Within MACE-MPA-0 (machine-learned potential), Co2B3 (P63/mmc) (remark: doubtful: it relaxed to a cell whose proportions differ from the given one's by over 8%) is found to have an elastic constant C44 of 167.2 GPa, a Hill-averaged Poisson ratio of 0.355, a longitudinal acoustic velocity (polycrystalline average) of 7.545 km s⁻¹, an isotropic aggregate VS of 3.581 km s⁻¹ and a Debye temperature ΘD from the average sound velocity of 602.0 K. SnPbGa2Rb2 (P4mm) was studied in MACE-MPA-0 (machine-learned potential), where its elastic constant C44 equals 7.11 GPa, its Hill-averaged Poisson ratio equals 0.256, its longitudinal acoustic velocity (polycrystalline average) equals 2.185 km s⁻¹, its isotropic aggregate VS equals 1.252 km s⁻¹ and its Debye temperature ΘD from the average sound velocity equals 126.9 K. BaLa5Se8 (I-4) was studied in SevenNet-0 (machine-learned potential), where its elastic constant C44 equals 17.73 GPa, its Hill-averaged Poisson ratio equals 0.344, its longitudinal acoustic velocity (polycrystalline average) equals 3.763 km s⁻¹, its isotropic aggregate VS equals 1.833 km s⁻¹ and its Debye temperature ΘD from the average sound velocity equals 202.0 K. Within PET-OMat-S (machine-learned potential), TaHg3 (P-6m2) (on the lattice of TaAu3) is found to have an elastic constant C44 of 61.72 GPa, a Hill-averaged Poisson ratio of 0.393, a longitudinal acoustic velocity (polycrystalline average) of 3.825 km s⁻¹, an isotropic aggregate VS of 1.609 km s⁻¹ and a Debye temperature ΘD from the average sound velocity of 206.4 K. Within WC, Mg2SiTe4 (I-42m) (remark: doubtful: the differences between the cells may be largely numerical noise or rounding) is found to have an elastic constant C44 of 16.39 GPa. Cs3PoF (Pm-3m) was studied in r²SCAN, where its elastic constant C44 equals 8.92 GPa, its Hill-averaged Poisson ratio equals 0.254, its longitudinal acoustic velocity (polycrystalline average) equals 2.454 km s⁻¹, its isotropic aggregate VS equals 1.410 km s⁻¹ and its Debye temperature ΘD from the average sound velocity equals 135.0 K. Zr4HfC4 (I4/m) was studied in PET-OMAD-S (machine-learned potential), where its elastic constant C44 equals 103.2 GPa, its Hill-averaged Poisson ratio equals 0.216, its longitudinal acoustic velocity (polycrystalline average) equals 6.609 km s⁻¹, its isotropic aggregate VS equals 3.979 km s⁻¹ and its Debye temperature ΘD from the average sound velocity equals 541.9 K. Within MACE-MPA-0 (machine-learned potential), Al4Hf5 (P63/mcm) is found to have an elastic constant C44 of 52.93 GPa, a Hill-averaged Poisson ratio of 0.273, a longitudinal acoustic velocity (polycrystalline average) of 4.514 km s⁻¹, an isotropic aggregate VS of 2.525 km s⁻¹ and a Debye temperature ΘD from the average sound velocity of 312.3 K.